First-principles data

formula & system & method & remark & result \\
\hline
freestanding (111)-oriented ZrO$_2$ thin film 3 cation layers thick, cut from the ferroelectric orthorhombic Pca2_1 phase & P along c, adsorption of 1 OH⁻ on the P+ surface and 1 H⁺ on the P− surface per 46 Å² & r2SCAN+rVV10 & not checked against measurements & polar displacement at the film center normalized to the bulk value (along the bulk polar direction) 108 %; absolute in-plane polar displacement of the cations with respect to the anions at mid-film 0.245 Å; mid-slab polar offset of cations from anions in the direction of the positive surface 0.193 Å \\
a free-standing (010) film of 4 cation layers cut from polar orthorhombic (Pca21) HfO2 & polar axis c, with 2 × (O replaced by 2 F) on each face per 26 Å² cell & r2SCAN+rVV10 & not checked against measurements; it may have no barrier to the lower form; only metastable & polar displacement at the film center normalized to the bulk value (along the bulk polar direction) 117 %; absolute in-plane polar displacement of the cations with respect to the anions at mid-film 0.337 Å; unsigned cation–anion polar displacement along the film normal at mid-thickness 0.030 Å \\
freestanding (001)-oriented Hf$_{0.5}$Zr$_{0.5}$O$_2$ thin film 2 cation layers thick, cut from the ferroelectric orthorhombic Pca2_1 phase & [001] polar axis, Hf and Zr on alternating atomic planes, H$_2$O adsorbed on both surfaces at 2 per 26 Å² each & r2SCAN+rVV10 & not checked against measurements; it may have no barrier to the lower form; only metastable & polar displacement at the film center normalized to the bulk value (along the bulk polar direction) 28 %; absolute in-plane polar displacement of the cations with respect to the anions at mid-film 0.051 Å; mid-slab polar offset of cations from anions in the direction of the positive surface 0.082 Å \\
free-standing wz-ZnO(10$\bar{1}$0) (bulk space group P6_3mc, thickness of 6 cation layers) & 2×1 lateral supercell (A = 34 Å²), top and bottom surfaces each carrying 5 H$_2$O & r2SCAN+rVV10 & not checked against measurements & polar displacement at the film center normalized to the bulk value (along the bulk polar direction) 100 %; absolute in-plane polar displacement of the cations with respect to the anions at mid-film 0.625 Å; unsigned cation–anion polar displacement along the film normal at mid-thickness 0.001 Å \\